First-principles data

We ran rVV10 on C8H28F6N2O4V2 (P-1) (external pressure of 1 GPa) (remark: without LO-TO splitting) and found that its highest Γ-point phonon frequency is 3197 1/cm.
When Cd3Zn5S4Se4 (P3m1) is calculated with DFT (PBEsol) (remark: without LO-TO splitting), the highest Γ-point phonon frequency is 329 1/cm.